Computed values

| Formula | Space group | Case | Method | Remark | Specific surface energy [J m⁻²] |
|---|---|---|---|---|---|
| rhombohedral Cr3 Mg2 S8 Ti1(01-15) slab | R-3m | - | DFT-r2SCAN | may be polar | 0.84 |
| tetragonal Fe1 Nb1 O6 Zr1(110) slab | P42nm | - | r²SCAN+U | - | 0.84 |
| Cd2Ge2AsP3 | C2 | (210) surface | DFT-r2SCAN | - | 0.71 |
| tetragonal Al2 Ce1 Pd2(101) slab | P4/nmm | - | DFT-r2SCAN | - | 1.39 |
| orthorhombic Nb1 Re3 Ta4(112) slab | Pmmm | - | DFT-r2SCAN | - | 3.16 |
| SrY2F8 | C2/m | (11-1) surface | DFT-r2SCAN | - | 0.58 |
| Pr5Co19B6 | P6/mmm | (10-12) surface | DFT-r2SCAN | - | 1.92 |
| orthorhombic Cu1 Na1 S2(101) slab | Pnnm | - | DFT-r2SCAN | may be polar | 0.35 |